Computed values

1. α-cristobalite SiO2(101) with 4.9 NH2 per nm², etch step (*O)3SiF + HF(g) + HF(g) → (*O)2SiF2 + *OH + HF(g) (HF breaking the Si-O back bond, with a second HF as the proton's relay), 1.63 nm² cell: HSE06-D3(BJ)//r²SCAN+rVV10 with a CCSD(T) cluster correction (remark: not checked against measurements; a better way to the gas may need less; the surface is metastable, as it has a lower form) desorption energy of the gas-phase product 0.53 eV